Computed values

amorphous SiO₂ with a surface OH density of 4.1 nm⁻², etch step (*O)2SiF2 + NH3(g) → (*O)SiF2(NH2) + *OH (NH3 breaking the Si-O back bond; once the site has reacted with 1 HF), at the Si that starts bonded to F at 1.57, F at 1.58, O at 1.59 and O at 1.61 Å, whose 1.59 Å bond breaks, 1.45 nm² cell
functional: rev-vdW-DF2//r2SCAN+rVV10
remark: r2SCAN+rVV10 missed its lab check on barriers; a higher saddle may lie on the way; one patch of a glass that a learned potential made; one site of one small amorphous model; other bonds change too; the saddle covers only part of the step; the surface is metastable, as it has a lower form
intrinsic activation barrier (referenced to the adsorbed reactants): 1.27 eV
ΔETS vs. isolated reactants: 0.48 eV
back-reaction barrier: 0.52 eV

amorphous InGaZnO_x (In/Ga/Zn molar ratio 4/2/3), O atom (bonded to 1 In and 2 Ga; 2.95 Å from the defect) at an O vacancy holding one H (charge +1; as H on metal; the missing O was bonded to 1 In, 1 Ga and 1 Zn; nearest metals Ga at 2.0 Å, Zn at 2.0 Å, In at 2.2 Å, In at 3.2 Å and In at 3.3 Å)
functional: DFT-r2SCAN
remark: such values missed their lab check; a learned potential made the glass; includes a lasting rearrangement of the glass
¹⁷O QCC (C_Q): 4.75 MHz
electric field gradient asymmetry parameter: 0.59

amorphous indium gallium oxide (In:Ga = 1:1 in atomic ratio) with interstitial oxygen, charge -1, with O bonded to Ga at 2.04 Å, Ga at 2.06 Å, In at 2.31 Å
functional: DFT-r2SCAN
remark: a learned potential made the glass
Bader charge on that O atom: -0.82 e

amorphous InGaZnO₄ with 6.9 OH groups/nm², surface In atom (bonded to 5 O, and to O of the adsorbate; 1.2 Å below the adsorbate-free surface's top heavy atom) beside the adsorbed product of the step O-ZrCl3* + H2O → O-ZrCl2(OH)* + HCl (earlier: ZrCl4 binds at O-H and loses Cl as HCl), coverage 0.86 per nm²
functional: r2SCAN ΔSCF on r2SCAN+rVV10 geometries
remark: its lab check passed, but had no case like this; one small patch, and a learned potential made the glass; the surface is metastable, as it has a lower form; its calibration, in a metal, may not carry over; the product may have lower forms
In 3d5/2 core ionization energy (relative to the vacuum level of the surface with no adsorbate, calibrated using one experimental peak): 449.17 eV

Kr–Tc pair (neutral atoms, isolated), lowest electronic state found, positive if the Tc end is positive
functional: scalar-relativistic r2SCAN
dipole moment with the atoms 2.2 Å apart: -3.57 D
dipole moment with the atoms 2.4 Å apart: -3.14 D
dipole moment with the atoms 2.6 Å apart: -2.66 D
dipole moment with the atoms 2.8 Å apart: -2.16 D
dipole moment with the atoms 3 Å apart: -1.69 D

self-trapped hole center in the peroxide configuration (q = +2) in amorphous In-Ga-Zn oxide (5:1:6 cation ratio), Fermi level at the conduction band minimum, against the perfect film
functional: DFT-HSE06
remark: a learned potential made the glass; not checked against measurements, and a related check on crystals missed
standard deviation over sites at the top of the valence band of the formation energy (charge +2): 0.25 eV

Al-site Cl at the [11̄0] symmetric tilt Σ3 (111) grain boundary in CsCl-type NiAl, most stable site, one solute atom per 0.57 nm²
functional: DFT-r2SCAN
minimum Cl-Ni distance from the solute: 2.33 Å
minimum Cl-Al distance from the solute: 2.81 Å
Bader charge of the chlorine solute: -0.69 e
Cl solute Voronoi volume: 14.0 Å^3

antipolar orthorhombic (Pbca) HfO2 with Ce on 37.5% of the cation sites, stress-free, one quasi-random Hf20Ce12O64 cell
functional: HSE06 on r2SCAN+rVV10 geometries
remark: not checked against measurements
calculated E_gap (counting any defect levels): 3.71 eV

Ru2Al3 [I4/mmm], Ti on Ru's site
functional: LAK + defect scattering theory
remark: not checked against measurements
orientationally averaged specific residual resistivity (dilute limit): 28.6 μΩ cm per at.%

[WF₆]⁻ in aqueous solution, octahedral, doublet
functional: ωB97M-V/SMD//B3LYP-D4 with 12 explicit outer waters
combined IAO charge of all outer-sphere H2O molecules: -0.10 e

monoclinic P21/c ZrO₂ with 12.5% cation-site Al doping and 3.12% of O sites vacant for charge compensation, stress-free, one quasi-random Zr28Al4O62 cell
functional: DFT-HSE06
remark: not checked against measurements
tr(ε∞)/3: 4.33

aqueous conversion of [Ga(C6H4NO2)(H2O)4]²⁺ (octahedral, singlet, ligand bound by 1 carboxyl O and 1 ring N) to [Ga(C6H5NO2)(OH)(H2O)4]²⁺ (octahedral, singlet, ligand bound by 1 carboxyl O, protonated at ring N), balanced by liquid water; ligand, in any protonation state: picolinate
functional: ωB97M-V/SMD//B3LYP-D4 with no outer waters
remark: not checked against measurements
standard Gibbs energy change (ΔG°, 25 °C): 23.9 kJ/mol

amorphous Al₂O₃ with 7.2 OH/nm², benzotriazole adsorbed, 1.11 nm² cell
functional: transition-state theory on optB88-vdW//r2SCAN+rVV10
remark: not checked against measurements; includes a surface proton's move; one patch of a glass that a learned potential made; the slab has a lower form
Arrhenius activation energy for molecular desorption (250 °C): 1.42 eV
lg(k_des/s⁻¹), molecular desorption, T = 150 °C: 1.4
lg(k_des/s⁻¹), molecular desorption, T = 250 °C: 4.7
lg(k_des/s⁻¹), molecular desorption, T = 350 °C: 6.9
lg(k_des/s⁻¹), molecular desorption, T = 450 °C: 8.4

pentamolybdenum trisilicide [I4/mcm], point defect Cl_{Si}, the 4a Si site
functional: DFT-PBEsol
remark: not checked against measurements
relative formation energy of Cl (most stable site = 0) under extreme Mo-rich conditions, at which a native defect forms at no energy cost: 0.71 eV
relative formation energy of Cl (most stable site = 0) under extreme Si-rich conditions, at which a native defect forms at no energy cost: 2.26 eV
relative formation energy of Cl (most stable site = 0) at chemical potentials midway between the two limits: 0.91 eV

gaseous TaF4(NHtBu)
functional: PBE0-D3(BJ)
shortest Ta-F distance, centre to ligand: 1.865 Å
largest Ta-F separation between central Ta and a ligand F: 1.880 Å
Ta-N bond distance, center to ligand: 1.932 Å
intrinsic atomic orbital charge on the central Ta: 2.10 e
q(Ta) of the central atom from Bader analysis: 3.12 e

substitutional silver on an titanium site in a-Ti₄₇N₃₃O₂₀, mean over sites
functional: RPBE on r2SCAN geometries
remark: not checked against measurements; a learned potential made the glass
substitution energy relative to bulk Ag and bulk Ti: 4.40 eV

ZnTe [F-43m], Br on Te's site at the intrinsic stacking fault on (111), charge +1
functional: DFT-r2SCAN
bromine Bader net charge at the nearest site to the fault plane: -0.62 e
nearest-neighbor distance of Br on the site nearest the fault plane: 2.804 Å
Bader charge on Br in the bulk-like region far from the fault: -0.61 e
distance between Br and its closest neighboring atom, far from the fault: 2.8 Å

cyclic adsorbate cyclo[C(CC)CCCHCHCH] on a Ru(101̄5) slab
functional: r2SCAN+rVV10//rev-vdW-DF2
remark: the same calculation in rev-vdW-DF2 missed its lab check
formation energy referenced to gas-phase CH₄ and H₂: 8.68 eV

GaCl₃ on OH/H-terminated Si(100)-(2×1), one of each per dimer, with the OH groups all on one side of the dimer row, coverage 0.85 per nm², intact
functional: HSE06-D3//r2SCAN+rVV10
remark: not checked against measurements; counts from the monomer, though the vapour can be largely dimers
adsorption energy E_ads (negative = exothermic): -1.59 eV

SiF₂I(a) → SiF₂(a) + I(a) step on the C49-TiSi₂(021) slab terminated by Si (bulk cell with a < c < b)
functional: harmonic transition-state theory on optB88-vdW//rev-vdW-DF2
remark: the same calculation in rev-vdW-DF2 missed its lab check on barriers; a pose with a barely broken bond is lower; the surface itself rearranges; an earlier saddle may be higher
log10(kf/s⁻¹) at 200 °C: 11.1
log10(kf/s⁻¹) at 300 °C: 11.3
log10(kf/s⁻¹) at 400 °C: 11.4

HCOOH on the hydroxylated (0001) surface of hexagonal La₂O₃ carrying 10.0 OH groups per nm², coverage 0.83 per nm², intact
functional: ωB97M-V//r2SCAN+rVV10
remark: not checked against measurements; one of several forms of this termination; the surface is metastable, as it has a lower form; at best metastable, as a reacted form is lower in r2SCAN+rVV10; a bond of the surface opens
adsorption energy E_ads (negative = exothermic): -0.57 eV

c-indium sesquioxide, point defect Cr_{In}, on the In site with 6 O neighbours at a mean 2.19 Å, net spin 2 μB at charge +1 and 3 μB at charge 0, in a metastable form at charge 0
functional: HISS
remark: the host also self-traps holes; such values missed their lab check
Eem for hole capture at q = 0 (vertical, if radiative): 0.43 eV
vertical valence-band-to-defect transition energy, initial charge +1: 2.85 eV

model native oxide of Mo: a-MoO₃, 4.1 OH nm⁻², reaction [C6H6N]* + Hf(NMe2)4 → NMe2* + [C6H6N]Hf(NMe2)3 (Hf(NMe2)4 = tetrakis(dimethylamido)hafnium) at a full inhibitor layer of aniline (bound by aniline + OH* → C6H6N* + H2O; 2.7 per nm²), 1.46 nm² cell
functional: r2SCAN+rVV10
remark: not checked against measurements; one patch of a glass that a learned potential made
ΔE_rxn (separated reactants → separated products): 0.34 eV

gaseous AsH2Et, name: ethylarsine
functional: ωB97X-D3(BJ)
ZPE correction: 2.236 eV